Computed values

LDA (VWN) predicts that the Cu-Zn-Al compound CuZn2Al [Pmm2] has a density of states N(E) averaged over approximately EF ± 0.2 eV of 0.246 states/eV per atom and a Fermi velocity averaged over the Fermi surface of 8.753 10⁵ m/s.

SCAN+rVV10 predicts that Cu2CoSiSe4 [I-42m] has a largest local spin magnetic moment μ_spin of 2.256 μ_B.

DFT-r2SCAN predicts that BeZn3S2Se2 [Cmm2] ((001) plane strained biaxially by -0.5%) has a strain energy of 0.319 meV atom⁻¹ and an average in-plane stress (tensile positive) of -0.524 GPa.

r2SCAN+rVV10 gives Ag2IrNiCu2Al2 [P-4m2] a density of states N(E) averaged over approximately EF ± 0.2 eV of 0.339 states/eV per atom.

DFT-HSE06 gives Na2CdZn3AlGaS8 [P1] a formation energy per atom of -1.05 eV atom⁻¹.

DFT-r2SCAN predicts that CsCaBr2Cl [Cmmm] has a maximum phonon frequency at Γ (simulation cell) of 259.1 cm-1 and an enthalpy of mixing ΔH_mix from the P4/mbm end members CsCaCl3 and CsCaBr3 of 1.571 meV atom⁻¹.

DFT-r2SCAN predicts that the cesium rubidium potassium iodide CsRb2KI4 [Cmmm] has an average nearest-neighbor distance around Cs (CN = 6) of 3.840 Å.

PET-OMat-S (machine-learned potential) gives the zirconium vanadium nitride ZrV2N3 [P4/nmm] a formation energy per atom of -1.21 eV atom⁻¹.

PET-OMAD-S (machine-learned potential) predicts that In3Al2N3P2 [Cm] has a mean atomic volume of 16.6 Å³/atom.

r2SCAN+D3(BJ) gives the Hf-W-Pt compound Hf2WPt [Fm-3m] a mean atomic volume of 17.7 Å³/atom.

EAM (force field) predicts that the Ag-Al compound AgAl5 [P2/m] has a GH of 27.10 GPa, a Hill-averaged Young's modulus of 73.95 GPa, a ν (Hill average) of 0.364, a longitudinal sound velocity vl (polycrystalline) of 5.608 km/s, an aggregate shear-wave velocity VS of 2.591 km/s and a Debye temperature ΘD from the average sound velocity of 340.4 K.

DFT (LDA) predicts that Mg3NbSbO8 [R3m] has an electron effective mass m* of 0.37 m0.

DFT-HSE06 predicts that Ni2CuAl3 [P-3m1] (on the lattice of Pd2CuAl3) has a density of states N(E) averaged over approximately EF ± 0.2 eV of 0.215 states/eV per atom.

TM predicts that the Nb-Mo-Pd compound NbMoPd [P4/nmm] has a density of states N(E) averaged over approximately EF ± 0.2 eV of 0.675 states/eV per atom.

DFT-PBEsol gives the silver lead bromide AgPbBr3 [Pm] ((001) plane strained biaxially by +2.4%) a lowest q = 0 optical phonon frequency ν_opt (minus sign if imaginary) of 19.16 cm-1, a relative permittivity εr (electronic contribution, averaged over directions) of 4.622 and a directionally averaged long-wavelength refractive index of 2.150.

OFR2 gives the barium oxide BaO4 [C2/c] a density of states N(E) averaged over approximately EF ± 0.4 eV of 1.054 states/eV per atom.